Compound  Space group  Functional  Mean Sc Bader volume [Å3]  Mean Ga Bader volume [Å3]  Mean Si Bader volume [Å3]
Sc2Ga3Si2  C2/m  r2SCAN  11.5  18.1  20.8